DFT results

H adatom on the ferromagnetic Ni(100) surface, hydrogen coverage of 1.8 nm⁻², most stable position / rev-vdW-DF2 / vibrational frequency of H in the fixed host (lowest of three modes) 506 cm⁻¹ / vibrational frequency of H in the fixed host (middle of three modes) 520 cm⁻¹ / vibrational frequency of H in the fixed host (highest of three modes) 742 cm⁻¹
one hydrogen atom introduced into the amorphous W4N structure, single cell, lowest-energy site, W neighbors at 1.89, 1.90 and 1.94 Å / r²SCAN (remark: a learned potential made the glass) / vibrational frequency of H in the fixed host (lowest of three modes) 602 cm⁻¹ / vibrational frequency of H in the fixed host (middle of three modes) 1274 cm⁻¹ / vibrational frequency of H in the fixed host (highest of three modes) 1343 cm⁻¹
interstitial H in the subsurface of Si/Ti-terminated Ti5Si3(0001), H: 2.1 at./nm², strongest-binding site ≤ 2.15 Å deep / rev-vdW-DF2 / vibrational frequency of H in the fixed host (lowest of three modes) 630 cm⁻¹ / vibrational frequency of H in the fixed host (middle of three modes) 713 cm⁻¹ / vibrational frequency of H in the fixed host (highest of three modes) 720 cm⁻¹